tetragonal Hf2O8SiTi in I-4m2, #119 | vdW-DF-C09 | computed bandgap energy: 3.68 eV
tetragonal GeNb2SiTi2 in P4mm, #99 | HSE06 | average volume per atom: 15.9 Å^3/atom
rhombohedral Al2In3P2Sb3 in R3m, #160, -1.5% isotropic strain within the (0001) plane | PBEsol0 | computed minimum direct band gap: 1.005 eV | energy difference ΔE with respect to the unstrained lattice: 5.260 meV/atom | average in-plane normal stress (+ tensile, − compressive): -2.046 GPa
monoclinic Ge4OS7 in Cm, #8 | r²SCAN+rVV10 | average volume per atom: 19.0 Å^3/atom
CaPdZnGe in R3m | PET-MAD-S 1.6 (machine-learned potential) | heat of formation: -0.58 eV/atom
wolframite nickel(II) tungstate, +3% isotropic strain within the (100) plane | HSE06 (remark: not the ground state) | computed bandgap energy: 3.64 eV [measured: unstrained NiWO4 (wolframite, P2/c): band gap = 2.97 eV]
hexagonal ordered Si0.5Ge0.5 in P63mc, #186, +1% isotropic strain within the (10-10) plane | PBEsol | computed bandgap energy: 0.28 eV [measured: Si0.5Ge0.5 (alloy, amorphous): optical gap = 1.43 eV (film, hydrogenated a-Si,Ge:H, about 50 at.% Ge, magnetron sputtered, Tauc plot)]
trigonal CdCl6CsSc in P312, #149 | PBEsol | c33: 16.96 GPa | c44: 6.07 GPa | Poisson's ratio (Voigt–Reuss–Hill average): 0.337 | longitudinal wave velocity of the polycrystalline aggregate: 2.912 km s⁻¹ | polycrystalline transverse sound velocity: 1.443 km s⁻¹ | Debye temperature ΘD from the average sound velocity: 150.9 K
orthorhombic AlGa3P3Sb in Amm2, #38 | HSE06 | B0: 77 GPa
orthorhombic CaInScSe3 in Cmcm, #63 | PBEsol | lowest Γ-point phonon frequency excluding acoustic modes (imaginary reported as negative): 18.37 1/cm
tetragonal HfIn6Mg2Zr3 in I4mm, #107, P = 4.5 GPa | HSE06 | electronic DOS in a window of about ±0.4 eV centered on the Fermi energy: 0.395 states/eV per atom
Sr4Ta2O9 in P63/m | r²SCANh+SOC | average volume per atom: 15.6 Å^3/atom
CuAl2AsS2 in I-4m2, on the lattice of CuAl2AsSe2 | PBEsol (remark: without LO-TO splitting) | highest optical phonon frequency at Γ: 404 1/cm
rhombohedral BiGa3InP3 in R3m, #160 | HISS | computed bandgap energy: 0.00 eV
rhombohedral ordered Ge0.25Si0.75 in R3m, #160, +1.6% isotropic strain within the (0001) plane | PBE0 | computed bandgap energy: 1.65 eV
CdAl2O4 in P-42m | HSE06 | average volume per atom: 13.1 Å^3/atom
hexagonal AgBiPb in P63mc, #186 | HISS | B0: 47 GPa
rock-salt gallium(II) telluride in Fm-3m, #225 | OFR2 | electronic DOS in a window of about ±0.2 eV centered on the Fermi energy: 0.391 states/eV per atom | avg. Fermi velocity vF: 11.49 10⁵ m/s
cubic AgLu2Sn in Fm-3m, #225 | rev-vdW-DF2 | lowest Γ-point phonon frequency excluding acoustic modes (imaginary reported as negative): 72.14 1/cm
MgSc2Cu in P4/mmm | PBEsol | (ρλ)_c: 13.98 10⁻¹⁶ Ω m² | Poisson's ratio (Voigt–Reuss–Hill average): 0.286 | longitudinal wave velocity of the polycrystalline aggregate: 5.318 km s⁻¹ | polycrystalline transverse sound velocity: 2.914 km s⁻¹ | Debye temperature ΘD from the average sound velocity: 357.4 K
trigonal Ga6In2SSe7 in P3m1, #156, (0001) in-plane biaxial strain of +1%, no out-of-plane cell relaxation | LDA | computed minimum direct band gap: 0.367 eV
YZrTaO6 in P42nm | PBEsol | Debye temperature ΘD from the average sound velocity: 515.8 K
tetragonal HI2Rb in I4/mcm, #140 | PBEsol+D3(BJ) | lowest Γ-point phonon frequency excluding acoustic modes (imaginary reported as negative): 17.05 1/cm
rhombohedral ordered Ga0.5Al0.5Sb in R3m, #160 | PBEsol | average volume per atom: 28.9 Å^3/atom